Computed values

DFT-PBE run on WMoS₃Se [#156], substitutional Bi impurity at the S site (site 2 of 3), 16.7% Bi finished: calculated gap between filled and empty levels = 0.000 eV
DFT-PBEsol run on Ga₅AlN₃P₃ [#156] finished: calculated gap between filled and empty levels = 0.000 eV
DFT-PBEsol run on Zr4Ru2N [Fd-3m], W substituting for Zr (6-fold site), 1 in 16 finished: calculated gap between filled and empty levels = 0.000 eV
DFT-PBEsol run on SnSi₂Ge₃ [#44], neutral Ge monovacancy (next to 2 Ge and 2 Si), 30-atom cell finished: calculated gap between filled and empty levels = 0.000 eV
revPBE run on In₅AlSb₆ [#25], neutral Sb monovacancy (site 2 of 4), 24-atom cell finished: calculated gap between filled and empty levels = 0.000 eV
DFT-PBE run on ordered AlAs₀.₅Sb₀.₅ [#115], substitutional Sn impurity at the Sb site, 25% Sn finished: calculated gap between filled and empty levels = 0.000 eV
vdW-DF2 run on ordered MoS₀.₅Se₁.₅ [#156], neutral S monovacancy, 24-atom cell finished: calculated gap between filled and empty levels = 0.021 eV
HSEsol run on CdHg3Te4 [P-43m], As substituting for Te, 12.5% As finished: calculated gap between filled and empty levels = 0.000 eV
DFT (r2SCAN) run on SnGe₂Sb₆S₃Te₉ [#8], neutral Te monovacancy (site 6 of 6), 42-atom cell finished: calculated gap between filled and empty levels = 0.020 eV
HSE03 run on MoSTe [#164], substitutional N impurity at the S site, under -0.8% of biaxial strain in the (0001) plane (on the ordered crystal's own axes), 1 in 8 finished: calculated gap between filled and empty levels = 0.000 eV
PBE+D3(BJ) run on In4TeSeS2 [P3m1] finished: calculated gap between filled and empty levels = 0.186 eV, calculated widest gap near the Fermi level = 0.200 eV
DFT-PBEsol run on In₅Al₂As₅Sb₂ [#160], substitutional Si impurity at the Al site (next to 1 As and 3 Sb), 16.7% Si finished: calculated gap between filled and empty levels = 0.000 eV
GFN1-xTB (tight binding) run on ordered Ge₀.₁₂₅Si₀.₈₇₅ [#11], substitutional Ga impurity at the Si site (site 4 of 7), 1 in 28 finished: calculated gap between filled and empty levels = 0.000 eV
r2SCAN+rVV10 run on As₂Te₃ [#12], substitutional Ge impurity at the As site (next to 6 Te), 1 in 12 finished: calculated gap between filled and empty levels = 0.000 eV
revTPSS run on Ge2SbAlTe5 [P3m1], Bi substituting for Te (next to 6 Ge), 1 in 20 finished: calculated gap between filled and empty levels = 0.000 eV
DFT-PBE run on CdS [#160], substitutional N impurity at the S site (site 3 of 7), 14.3% N finished: calculated gap between filled and empty levels = 0.000 eV
DFT-PBEsol run on Cd2HgTe3 [I-4m2], P substituting for Te (next to 4 Cd), 1 in 15 finished: calculated gap between filled and empty levels = 0.000 eV
hybrid DFT (HSE06) run on InAl2Sb3 [I-4m2], neutral Sb-on-Al antisite, 30-atom cell finished: calculated gap between filled and empty levels = 0.839 eV
PBE0 run on InGaSSe [R3m], I substituting for S (next to 3 In), 1 in 8 finished: calculated gap between filled and empty levels = 0.000 eV
DFT-PBEsol run on ordered CdSe₀.₅Te₀.₅ [#156] finished: calculated gap between filled and empty levels = 0.054 eV
DFT-PBE run on PbSi₄C₅ [#82], neutral Si monovacancy, 30-atom cell (remark: doubtful) finished: calculated gap between filled and empty levels = 0.140 eV
DFT-PBE run on InGaAlAs3 [P3m1], neutral Al-on-As antisite (next to 3 Al and 1 Ga), 24-atom cell finished: calculated gap between filled and empty levels = 0.000 eV
PBE0@PBE run on Bi₃AlO₆ [#146], substitutional Sn impurity at the Bi site (site 3 of 3), 1 in 9 finished: calculated gap between filled and empty levels = 1.698 eV, net spin moment of the cell = 1 μB, largest spin moment on one atom = 0.194 μB
DFT-PBE run on SnPtS₄ [#156], neutral S-on-Pt antisite, 24-atom cell finished: calculated gap between filled and empty levels = 0.086 eV